Simulation summary

substitutionally I-doped w-CdSe (P6_3mc), I on 6.25% of the Se sites, 1.1×10²¹ cm⁻³, ordered neutral dopants, lattice constants fixed at pristine r2SCAN+rVV10 values by r²SCAN (remark: the same calculation in HSE06 missed its lab check) → spin-orbit-induced relative change in m*<sub>opt</sub> of the undoped host at equivalent rigid-band electron doping 0.0 %
HfS<sub>2</sub>(P-3m1):Br_S 2.08%, 6.2×10²⁰ cm⁻³, layered bulk crystal, periodically repeated neutral dopants, lattice parameters fixed at the undoped r2SCAN+rVV10 values by r²SCAN on r²SCAN+rVV10 geometries (remark: the same calculation in HSE06 missed its lab check) → spin-orbit-induced relative change in m*<sub>opt</sub> of the undoped host at equivalent rigid-band electron doping 0.0 %